Computed values

We ran r2SCAN on r2SCAN+rVV10 geometries on one Ne atom in a-SiCN:H with 39 at.% H (modeled as Si36N22C28H54) (lowest-energy site in one cell, centered 2.67 Å from the nearest atom of the pristine glass, shortest contact Ne–H 2.67 Å) (remark: not checked against measurements; the glass is a bond-switching model) and found that its solution energy (relative to the free gas, negative if bound) is -0.05 eV.
We ran RPBE on r2SCAN geometries on Pt substituting for Ta in tantalum(IV) carbide (Fm-3m, No. 225) (rich conditions defined by equilibrium with the elemental solids or by vacancy formation energies falling to zero, other intermetallic or compound phases disregarded) (remark: not checked against measurements) and found that its E_sol(Pt), Ta-rich, μ_Pt = E_bulk(Pt) is 4.33 eV and its E_sol(Pt), C-rich, μ_Pt = E_bulk(Pt) is 3.91 eV.
When an Al atom inserted into amorphous Ir45Ta55 (starting positions at the largest voids, after relaxation, mean over sites) is calculated with r2SCAN (remark: not checked against measurements; a learned potential made the glass), the heat of solution relative to bulk Al is -0.54 eV and the saddle-point solution energy of the lowest-barrier hop vs. bulk Al is 0.96 eV.
We ran RPBE on rescaled r2SCAN geometries on He trapped at a vacancy of Ni in nickel monosilicide (Pnma, No. 62) (He with 6 Si and 4 Ni neighbors, including vacancy formation, chemical potentials from gaseous He and pure Ni) (remark: not checked against measurements) and found that its solution energy E_sol excluding zero-point energy is 4.11 eV and its solution energy with zero-point vibrational energy (ZPVE) evaluated at the r2SCAN level is 4.22 eV.
We ran PBEsol on r2SCAN geometries on an Ru atom inserted into amorphous Ta36Si14N50 (starting positions at the largest voids, after relaxation, mean over sites) (remark: not checked against measurements; a learned potential made the glass; the glass settled further at some sites) and found that its heat of solution relative to bulk Ru is 0.33 eV.
We ran r2SCAN on interstitial La in a-C:H (36 at.% H) (for q = 0, averaged over cells with only the lowest-energy site of each counted) (remark: not checked against measurements; the glass is a bond-switching model; the glass settled further in some cells) and found that its heat of solution relative to bulk La is 0.33 eV and its solution energy referenced to the isolated La atom is -3.60 eV.
We ran DD-PBE0 on r2SCAN geometries on an interstitial Mo in organosilicate glass (SiCOH), CH3/Si = 1/3 (charge state +2, EF at midgap, averaged over the lowest-energy site of each cell) (remark: not checked against measurements; the glass is a bond-switching model) and found that its solution energy referenced to the isolated Mo atom is -0.98 eV.
We ran PBEsol on r2SCAN geometries on Ni substituting for N in TiTaN2 (I41/amd, No. 141) (ordered alloy) (remark: not checked against measurements) and found that its dissolution energy of Ni with bulk Ni and N2 as reference states is 4.59 eV.
We ran RPBE on rescaled r2SCAN geometries on B trapped at a vacancy in Ir (Fm-3m) (B next to 5 Ir, including the vacancy's formation, B taken from α-rhombohedral B) (remark: not checked against measurements) and found that its solution energy E_sol excluding zero-point energy is 1.32 eV.
When interstitial N in trinickel silicide (Pm-3m, No. 221) (N absorbed from N2 gas into its preferred site, coordinated to 6 Ni) is calculated with r2SCAN (remark: not checked against measurements), the solution energy E_sol excluding zero-point energy is 1.97 eV and the dissolution energy including zero-point vibrational energy is 2.03 eV.
We ran RPBE on rescaled r2SCAN geometries on F trapped at a vacancy of Ni in dinickel silicide (Pnma, No. 62) (symmetry-distinct Ni site of lowest energy, F–Si coordination number 1, vacancy creation included, F2 gas and elemental Ni as reservoirs) (remark: not checked against measurements) and found that its solution energy E_sol excluding zero-point energy is 0.53 eV and its solution energy with zero-point vibrational energy (ZPVE) evaluated at the r2SCAN level is 0.56 eV.
When interstitial C in OsAl (Pm-3m) (most stable site, C next to 2 Al and 4 Os, C taken from CH4 with release of H2) is calculated with r2SCAN+rVV10 on rescaled r2SCAN geometries (remark: not checked against measurements), the solution energy E_sol excluding zero-point energy is 2.80 eV and the solution energy with zero-point vibrational energy (ZPVE) evaluated at the r2SCAN level is 2.25 eV.
We ran r2SCAN on F trapped at a vacancy of W in WN (Pm-3m) (F next to 3 W, host N displaced off the lattice sites, including the vacancy's formation, F taken from F2 gas, removed W referred to the pure element) (remark: not checked against measurements) and found that its solution energy E_sol excluding zero-point energy is -0.45 eV and its dissolution energy including zero-point vibrational energy is -0.43 eV.
When an extra Ir atom in fluorosilicate glass (SiOF) with 7% F (charge +1, Fermi level at mid-gap, mean over cells' lowest sites) is calculated with r2SCAN (remark: not checked against measurements; the glass is a bond-switching model), the heat of solution relative to bulk Ir is 5.99 eV and the solution energy referenced to the isolated Ir atom is -1.11 eV.
When H trapped at a vacancy of Mo in molybdenum monocarbide (P-6m2, No. 187) (H adjacent to 1 C, relative to the defect-free crystal and gas-phase H2, pure Mo as reservoir for the removed Mo) is calculated with r2SCAN (remark: not checked against measurements), the solution energy E_sol excluding zero-point energy is 5.57 eV and the dissolution energy including zero-point vibrational energy is 5.69 eV.
When Zn substituting for Ti in TiAlN2 (I41/amd, No. 141) (ordered alloy) is calculated with optB86b-vdW on r2SCAN geometries (remark: not checked against measurements), the dissolution energy of Zn with elemental bulk Zn and Ti as reference states is 3.54 eV.
We ran r2SCAN on Ru substituting for Al in vanadium aluminium carbide (P63/mmc, No. 194) (remark: not checked against measurements) and found that its dissolution energy of Ru with elemental bulk Ru and Al as reference states is 0.66 eV.
We ran rev-vdW-DF2 on r2SCAN+rVV10 geometries on one N2 molecule in standard-density a-SiO2 network prepared by the bond-switch technique (lowest-energy site in one cell, centered 3.25 Å from the nearest atom of the pristine glass, shortest contact N–O 3.13 Å) (remark: not checked against measurements; the glass is a bond-switching model) and found that its solution energy (relative to the free gas, negative if bound) is -0.28 eV.
We ran r2SCAN on interstitial Ag in zirconium(III) nitride (Fm-3m, No. 225) (remark: not checked against measurements; it pushes an atom of N off its site) and found that its heat of solution of Ag from bulk silver is 10.32 eV.
When W substituting for Al in titanium trialuminide (I4/mmm, No. 139) (lowest-energy inequivalent site) is calculated with optB86b-vdW on r2SCAN geometries (remark: not checked against measurements), the dissolution energy of W with elemental bulk W and Al as reference states is 1.24 eV.
When Cl trapped at a vacancy of Rh in rhodium aluminide (Pm-3m, No. 221) (8 Al and 5 Rh around the Cl atom, energy to form the vacancy counted, Cl2 gas as the Cl source, removed Rh placed in a pure Rh reservoir) is calculated with RPBE on rescaled r2SCAN geometries (remark: not checked against measurements), the solution energy E_sol excluding zero-point energy is 4.61 eV and the solution energy with zero-point vibrational energy (ZPVE) evaluated at the r2SCAN level is 4.62 eV.
When P trapped at a vacancy of Al in CuAl2 (I4/mcm) (P next to 2 Cu and 4 Al, including the vacancy's formation, P taken from P2 gas, removed Al referred to the pure element) is calculated with r2SCAN+rVV10 on rescaled r2SCAN geometries (remark: not checked against measurements), the solution energy E_sol excluding zero-point energy is -0.56 eV and the solution energy with zero-point vibrational energy (ZPVE) evaluated at the r2SCAN level is -0.54 eV.
When an Ru atom inserted into amorphous TiO2 (for q = 0, averaged over cells with only the lowest-energy site of each counted) is calculated with r2SCAN+rVV10 on r2SCAN geometries (remark: not checked against measurements; a learned potential made the glass), the heat of solution relative to bulk Ru is 2.00 eV and the solution energy referenced to the isolated Ru atom is -4.67 eV.
We ran RPBE on rescaled r2SCAN geometries on H trapped at a vacancy of Al in niobium trialuminide (I4/mmm, No. 139) (most favorable of the nonequivalent Al sites, H surrounded by 2 Nb and 2 Al, counting the cost of creating the vacancy, chemical potentials of H from gaseous H2 and of Al from its elemental phase) (remark: not checked against measurements; it has a very soft mode at the vacancy, so its vibrations are rough) and found that its solution energy with zero-point vibrational energy (ZPVE) evaluated at the r2SCAN level is 1.92 eV.